junction between SrSnO3 and AgNbO3, coherently strained to (001)-oriented GdScO3 by a dielectric-dependent hybrid + SOC (remark: this method failed a lab check: barrier for electrons) -> conduction band offset (AgNbO3 relative to SrSnO3) -0.842 eV
junction between Ga0.5625In0.4375As and Al0.4375In0.5625As, coherently strained to (001)-oriented In0.375Al0.625As by HSE06 + SOC -> conduction band offset (Al0.4375In0.5625As relative to Ga0.5625In0.4375As) 0.403 eV, valence band offset (Ga0.5625In0.4375As relative to Al0.4375In0.5625As) 0.195 eV, calculated energy gap of Ga0.5625In0.4375As 0.719 eV, calculated energy gap of Al0.4375In0.5625As 1.32 eV
junction between CdSe and ZnTe0.75S0.25, coherently strained to (001)-oriented ZnTe by HSE06 + SOC -> conduction band offset (ZnTe0.75S0.25 relative to CdSe) 0.966 eV, valence band offset (CdSe relative to ZnTe0.75S0.25) -0.699 eV, calculated energy gap of CdSe 1.38 eV, calculated energy gap of ZnTe0.75S0.25 1.65 eV
In0.375Ga0.625N/Al0.5625Ga0.4375N on Mg0.125Zn0.875O(0001) by HSE06 + SOC -> conduction band offset (Al0.5625Ga0.4375N relative to In0.375Ga0.625N) 1.51 eV, calculated energy gap of In0.375Ga0.625N 1.88 eV, calculated energy gap of Al0.5625Ga0.4375N 3.95 eV
junction between GaN and Ga0.75In0.25N, coherently strained to (0001)-oriented In0.125Ga0.875N by HSE06 + SOC -> conduction band offset (Ga0.75In0.25N relative to GaN) -0.568 eV, calculated energy gap of GaN 3.04 eV, calculated energy gap of Ga0.75In0.25N 2.29 eV
Al0.125Ga0.875As/GaAs0.5625Sb0.4375 on GaAs(001) by HSE06 + SOC -> conduction band offset (GaAs0.5625Sb0.4375 relative to Al0.125Ga0.875As) 0.0868 eV, valence band offset (Al0.125Ga0.875As relative to GaAs0.5625Sb0.4375) -0.660 eV, calculated energy gap of Al0.125Ga0.875As 1.44 eV, calculated energy gap of GaAs0.5625Sb0.4375 0.866 eV
junction between Ga0.3125In0.6875As and In0.125Al0.875As0.4375Sb0.5625, coherently strained to (001)-oriented In0.75Al0.25As by HSE06 + SOC -> conduction band offset (In0.125Al0.875As0.4375Sb0.5625 relative to Ga0.3125In0.6875As) 1.15 eV, valence band offset (Ga0.3125In0.6875As relative to In0.125Al0.875As0.4375Sb0.5625) -0.0448 eV, calculated energy gap of Ga0.3125In0.6875As 0.405 eV, calculated energy gap of In0.125Al0.875As0.4375Sb0.5625 1.51 eV
junction between InAs and Al0.9375In0.0625Sb, coherently strained to (001)-oriented In0.75Al0.25As by HSE06 + SOC -> conduction band offset (Al0.9375In0.0625Sb relative to InAs) 1.21 eV, valence band offset (InAs relative to Al0.9375In0.0625Sb) -0.327 eV, calculated energy gap of InAs 0.316 eV, calculated energy gap of Al0.9375In0.0625Sb 1.20 eV
junction between In0.1875Ga0.8125As0.6875Sb0.3125 and In0.125Al0.875As0.6875Sb0.3125, coherently strained to (001)-oriented InP by HSE06 + SOC -> conduction band offset (In0.125Al0.875As0.6875Sb0.3125 relative to In0.1875Ga0.8125As0.6875Sb0.3125) 0.626 eV, valence band offset (In0.1875Ga0.8125As0.6875Sb0.3125 relative to In0.125Al0.875As0.6875Sb0.3125) 0.388 eV, calculated energy gap of In0.1875Ga0.8125As0.6875Sb0.3125 0.569 eV, calculated energy gap of In0.125Al0.875As0.6875Sb0.3125 1.58 eV
junction between In0.6875Ga0.3125As0.8125P0.1875 and In0.375Al0.625As0.6875P0.3125, coherently strained to (001)-oriented InP by HSE06 + SOC -> conduction band offset (In0.375Al0.625As0.6875P0.3125 relative to In0.6875Ga0.3125As0.8125P0.1875) 0.798 eV, valence band offset (In0.6875Ga0.3125As0.8125P0.1875 relative to In0.375Al0.625As0.6875P0.3125) 0.302 eV, calculated energy gap of In0.6875Ga0.3125As0.8125P0.1875 0.660 eV, calculated energy gap of In0.375Al0.625As0.6875P0.3125 1.76 eV
junction between Ga0.875Al0.125N and Ga0.625In0.375N, coherently strained to (10−10)-oriented In0.125Ga0.875N by HSE06 + SOC -> conduction band offset (Ga0.625In0.375N relative to Ga0.875Al0.125N) -0.881 eV, calculated energy gap of Ga0.875Al0.125N 3.17 eV, calculated energy gap of Ga0.625In0.375N 1.98 eV
junction between AlAs and GaSb0.4375As0.5625, coherently strained to (001)-oriented GaAs by HSE06 + SOC -> conduction band offset (GaSb0.4375As0.5625 relative to AlAs) 0.0895 eV, valence band offset (AlAs relative to GaSb0.4375As0.5625) -1.20 eV, calculated energy gap of AlAs 1.97 eV, calculated energy gap of GaSb0.4375As0.5625 0.866 eV
junction between Ga0.3125Al0.6875N and AlN, coherently strained to (0001)-oriented AlN by HSE06 + SOC -> conduction band offset (AlN relative to Ga0.3125Al0.6875N) 0.560 eV, calculated energy gap of Ga0.3125Al0.6875N 4.80 eV, calculated energy gap of AlN 5.64 eV
junction between In0.3125Ga0.6875As0.375Sb0.625 and AlSb, coherently strained to (001)-oriented InAs by HSE06 + SOC -> conduction band offset (AlSb relative to In0.3125Ga0.6875As0.375Sb0.625) 0.822 eV, valence band offset (In0.3125Ga0.6875As0.375Sb0.625 relative to AlSb) 0.289 eV, calculated energy gap of In0.3125Ga0.6875As0.375Sb0.625 0.308 eV, calculated energy gap of AlSb 1.42 eV
In0.25Ga0.75As/Al0.0625Ga0.9375As on GaAs(001) by HSE06 + SOC -> conduction band offset (Al0.0625Ga0.9375As relative to In0.25Ga0.75As) 0.278 eV, valence band offset (In0.25Ga0.75As relative to Al0.0625Ga0.9375As) 0.146 eV, calculated energy gap of In0.25Ga0.75As 0.950 eV, calculated energy gap of Al0.0625Ga0.9375As 1.37 eV
junction between MgSe and AlAs, coherently strained to (110)-oriented In0.3125Ga0.6875As by HSE06 + SOC (remark: this method failed a lab check: barrier for electrons) -> conduction band offset (AlAs relative to MgSe) -0.0560 eV